Calculations on p-type transport in trigonal barium tetragermanate (P321, No. 150) with r2SCAN + SOC yield a Seebeck coefficient at 900 K (doping 1e+18 per cm³) of 838 μV/K, a Seebeck coefficient at 900 K (doping 1e+19 per cm³) of 640 μV/K, a Seebeck coefficient at 900 K (doping 1e+20 per cm³) of 441 μV/K and a Seebeck coefficient at 900 K (doping 1e+21 per cm³) of 241 μV/K.
Calculations on CrSnGeO6 (P42nm) with r2SCAN+U (remark: without LO-TO splitting) yield a highest zone-center phonon of 810 cm-1.